First-principles data

According to r²SCAN with spin-orbit coupling in second variation, orthorhombic B1 Co2 Fe1 in Pnma has an orbital magnetic moment of the most magnetic atom (r2SCAN) of 0.050 μ_B.
At the HSE06 hybrid DFT level, Cs5Ge2TeS6 in P21/c shows a calculated band gap of 2.18 eV.
At the r2SCAN meta-GGA level, tetragonal Au1 Ga1 Se3 Sr1 in P4cc shows an E_form of -1.10 eV/atom.
At the r2SCAN meta-GGA level, monoclinic Nb2 O5 Sr1 in P2_1 shows a crystal density of 5.47 g/cm³, an energy above the lowest-energy combination of other phases of 16 meV/atom, a cohesive energy E_c of 6.62 eV/atom and an electronic DOS g(E_F) of 0.10 per eV per atom.
According to r²SCAN+U, rhombohedral C2 Co1 Na2 O6 in R-3 has a B_0 of 80 GPa.
According to r2SCAN meta-GGA, rhombohedral P4 Sr3 W1 in R3c has an atomic volume of 26.5 Å3/atom.
At the r²SCAN+rVV10 level, orthorhombic Cd1 Fr4 Po4 Sr1(211) surface in I222 shows a surface energy per unit area of 0.27 J/m².
According to r2SCAN meta-GGA, tetragonal Al1 Ge1 Mn4 Sn1 in P4/nmm has a crystal density of 6.55 g/cm³, an energy above the lowest-energy combination of other phases of 71 meV/atom, a cohesive energy E_c of 3.49 eV/atom and an electronic DOS g(E_F) of 0.55 per eV per atom.
At the r²SCAN+DMFT at 600 K with a fixed double counting, paramagnetic level, Ni2VGe in P63/mmc (double counting: fixed, bands: r2scan, kelvin: 600) shows a calculated paramagnetic-phase band gap from dynamical mean-field theory of 0.0 eV, a DFT+DMFT mass enhancement factor of 1.39, a Sommerfeld constant per formula unit calculated within DMFT of 11.8 mJ/(mol K²), a maximum persistent local magnetic moment along one axis in the paramagnetic state (DMFT) of 0.40 μ_B and a largest equal-time local moment ⟨m_z²⟩^(1/2) from dynamical mean-field theory (DMFT) of 1.97 μ_B.
At the r²SCAN+rVV10 level, triclinic Ag1 Bi2 Ni1 Zn1 in P1 shows an atomic volume of 22.2 Å3/atom.
At the r²SCAN+rVV10 level, monoclinic Br1 S1 V1(101) surface in P2_1/m shows a surface energy per unit area of 0.28 J/m².
At the r2SCAN meta-GGA level, monoclinic Ge1 In2 O2 in C2/m shows a magnetic moment of 0.00 Bohr magnetons per atom.